When the band of the wag of NH2 bonded to Hf and Si (one mode per cell) at the reacting site after the step N-H* + Hf(NEtMe)4 → N-Hf(NEtMe)3* + HNEtMe on α-cristobalite SiO2(101) surface with 4.9 NH2/nm² (1.6 nm² surface cell) is calculated with rev-vdW-DF2 (remark: such values missed their lab check in r2SCAN+rVV10; one of several forms of this termination; the product may have lower forms), the harmonic frequency is 884 cm⁻¹.